DFT results

A surface O atom (bonded to 3 Al; 3.0 Å below the adsorbate-free surface's top heavy atom) beside intact adsorbed AlMe2Cl on a-Al2O3 (7.2 OH/nm²) (coverage = 0.90/nm2) was studied in r2SCAN on r2SCAN+rVV10 geometries (remark: one small patch, and a learned potential made the glass; the surface is metastable, as it has a lower form; a bond of the surface opens), where its Bader charge of O (ground state) equals -1.66 e and its Bader charge of O (with the core hole, counting its charge) equals -0.93 e. polar orthorhombic (Pca21) ZrO2 with Al on 12.5% of the cation sites and compensating vacancies on 3.12% of the O sites, with the dopants filling adjacent cation planes in turn, normal to the polar phase's b axis (stress-free, Zr28Al4O62 cell, single domain, axis 1 the long one and 3 along the polarization as counted from fluorite) was studied in DFT (r2SCAN) (remark: not checked against measurements; the polar phase is strongly distorted), where its elastic constant C44 equals 55 GPa, its elastic constant C55 equals 45 GPa and its elastic constant C66 equals 76 GPa. thermal ALD of Mo on Mo(321) using CpMo(CO)2(NO) followed by O2 (doses: 10 Pa for 2 s then 100 Pa for 10 s, with 5 s purges) was studied in a mean-field microkinetic model on optB88-vdW//rev-vdW-DF2 (worse than guessing on published processes) (remark: this model missed its lab check; every site acts as a step edge in the model; the model has no sink for the precursor's carbon, so any that stays limits growth; no sign that the precursor is stable; saturation is unsure, as dense layers rebuild the surface), where its highest temperature of the ALD window (scanned from 50 to 400 °C) equals 400 °C. An O atom (bonded to 1 In, 1 Ga and 1 Zn; 3.31 Å from the defect) at an O vacancy (charge 0; the missing O was bonded to 2 In, 1 Ga and 1 Zn; nearest metals Zn at 1.5 Å, In at 1.9 Å, Ga at 2.1 Å, In at 3.0 Å and Ga at 3.6 Å) in amorphous InGaZnO4 (cooled at 3 K/ps) was studied in DFT (r2SCAN) (remark: such values missed their lab check; a learned potential made the glass; includes a lasting rearrangement of the glass), where its quadrupole coupling C_Q of ¹⁷O equals 4.50 MHz and its field-gradient asymmetry η equals 0.19. Within scalar-relativistic r2SCAN, a pair of neutral C and Al atoms in vacuum (lowest-energy state found, μ > 0 for Al(δ+) polarity) is found to have a dipole moment (1.3 Å apart) of 2.17 D, a dipole moment (1.4 Å apart) of 2.43 D, a dipole moment (1.5 Å apart) of 2.65 D and a dipole moment (1.6 Å apart) of 0.69 D. A N antisite on the Al site in wurtzite aluminum nitride (charge -2, spin 1, about Cs symmetry, nucleus: Al with 4 N at 1.88 to 1.90 Å, 5.41 Å from the atom with the most spin, mean of 2 alike) was studied in r2SCAN on HSE06 geometries (remark: the sign means little, as η is near 1), where its quadrupole coupling eQVzz/h of ²⁷Al equals -2.47 MHz. the gas-phase reaction Cr(Me-amd)3 + H2O → Cr(OH)(Me-amd)2 + HMe-amd (Me-amd: N,N'-dimethylacetamidinato) was studied in transition-state theory on r2SCAN-D4//PBE0-D3(BJ) (remark: not checked against measurements; the saddle lies below the separated products; a lower saddle may have been missed; the barrier from the reactants' complex may be much higher), where its log10 of the rate per molecule in s⁻¹ under 100 Pa of the co-reactant (200 °C) equals -1.6, its log10 of the rate per molecule in s⁻¹ under 100 Pa of the co-reactant (300 °C) equals -1.1 and its log10 of the rate per molecule in s⁻¹ under 100 Pa of the co-reactant (400 °C) equals -0.7. C trapped at a vacancy of Si in orthorhombic TiSi (titanium monosilicide) [#62] (C adjacent to 7 Ti and 2 Si) was studied in DFT (r2SCAN), where its shortest C-Ti distance equals 2.34 Å, its shortest C-Si distance equals 2.35 Å and its distance of C from the nearest ideal Si site (a vacated one) equals 0.08 Å. an m-Hf0.5Zr0.5O2 (-111) slab in vacuum (P21/c, 6 cation layers) (Hf and Zr in alternate planes, bare, doped with 1 Sr for Hf and 1 O vacancy per 44 Å² cell, dopants in the outermost cation layer) was studied in PBEsol on r2SCAN+rVV10 geometries (remark: not checked against measurements), where its solution energy (taking up rock-salt SrO and giving off monoclinic HfO2) equals -0.899 eV per Sr and its change on doping in the vacuum-level step (face near the dopants minus far face) equals -1.25 eV. the aqueous-phase reaction between H2O2 and Si(OH)3(SiH2OH) forming H2O and Si(OH)3(OSiH2OH) (non-ionized species at 1 mol·L⁻¹ in pure water, solvent not modeled explicitly) was studied in ωB97M-V/SMD//B3LYP-D4 (remark: checked against only a few measurements), where its Gibbs energy of reaction at 25 °C equals -582.5 kJ/mol and its electronic energy of reaction equals -600.9 kJ/mol. the O-site F dopant in amorphous InGaZnO (In/Ga/Zn = 5/1/6) (at an O site with original In–O bond lengths of 2.14, 2.20 and 2.21 Å, E_F at the CBM, referenced to ½F2 and ½O2) was studied in HISS (remark: a learned potential made the glass; not checked against measurements; one site in one model; includes a lasting rearrangement of the glass), where its formation energy (charge -1) equals -0.34 eV. Within r2SCAN-D4/SMD//B3LYP-D4, H3O⁺-mediated Nb–O bond hydrolysis in NbO(OH)2–ONbO(OH)2 (Nb2O5 cluster model) in aqueous solution (explicit solvation by 3 extra waters, 1 molar etchant, hydrolytic mechanism) (remark: this method missed its lab check; in ωB97M-V/SMD it lies below a neighboring minimum, so is no barrier from that side; includes the metal's uptake of water; the metal may hold too few waters; forms with a further bridge, which can be much lower, were left out) is found to have a Gibbs energy of the transition state relative to the separated reactants (Nb-O breaks, 25 °C) of 31.9 kJ/mol.